Calculated properties

According to ωB97X-D3(BJ), the transition state of the gas-phase ligand exchange Cu(hfac)(cod) + BH3 → CuH(cod) + BH2OC(CF3)(CHC(CF3)(O)) (singlet path, step 2 of 2; cod: 1,5-cyclooctadiene, hfac: hexafluoroacetylacetonate) has a d(Cu–O) for the bond broken by the reaction of 2.49 angstrom, a Mayer bond order for the copper–oxygen bond that undergoes cleavage in the reaction of 0.03, a d(B–H) for the bond broken by the reaction of 2.90 angstrom, a Mayer bond order for the boron–hydrogen bond that undergoes cleavage in the reaction of 0.04, a distance between the Cu and H atoms that become bonded in the reaction of 1.55 angstrom and a Mayer bond order (MBO) of the Cu–H bond created during the reaction of 0.97.